{"formula": "the reaction Ir(CH2CHCH2)2* → Ir(CH2CHCH2)* + CH2CHCH2* on Ir(100)", "xc": "RPBE//rev-vdW-DF2", "remark": "this method puts whole depositions too far uphill", "reaction energy (each species adsorbed separately) [eV]": -0.26}